Calculated properties

At the GAM level, Cu2TlAlSeS3 (space group P1, no. 1) shows a formation energy from the elements of -0.2 eV/atom.

According to r2SCAN meta-GGA, Sc2AgGa (space group P4/mmm) has a formation energy from the elements of -0.5 eV/atom.

At the r2SCAN+SOC level, NbTa2Mo3 (space group Cmm2, no. 35) shows a formation energy from the elements of 0.0 eV/atom.

According to r2SCAN meta-GGA, RbAlS2 (space group Ama2, no. 40) has a formation energy from the elements of -1.5 eV/atom.

At the DFT-LDA level, Ta4MoC4 (space group I4/m, no. 87) (remark: doubtful: it includes the strain energy of another functional's geometry) shows a formation energy from the elements of -0.7 eV/atom.

At the SevenNet-0 (machine-learned potential) level, Ti2NbSb (space group Ama2, no. 40) shows a formation energy from the elements of -0.4 eV/atom.

According to HSE06 hybrid DFT, LaYS2 (space group P4/mmm) has a formation energy from the elements of -2.2 eV/atom.

At the HSE06 hybrid DFT level, Be3Hg2Se3Te2 (space group Cm, no. 8) shows a formation energy from the elements of -0.5 eV/atom.

At the r2SCAN meta-GGA level, HfAlS (space group P4/nmm) shows a formation energy from the elements of -1.0 eV/atom.

At the RPA@r2SCAN level, NiHgF6 (space group R-3, no. 148) shows a formation energy from the elements of -1.4 eV/atom.

At the OFR2 level, Ca2AgSn (space group P4/mmm, no. 123) shows a formation energy from the elements of -0.5 eV/atom.

According to r2SCAN+rVV10, Cd3ZnTe4 (space group Pmm2) has a formation energy from the elements of -0.5 eV/atom.